Calculated properties

compound	symmetry	method	remark	energy of mixing ΔE_mix (reference states: InAl4Sb5 and InAl4P5, both in space group Cm) [meV atom⁻¹]
InAl4SbP4	Cm	LDA (VWN)	doubtful: it includes the strain energy of another functional's geometry	34.40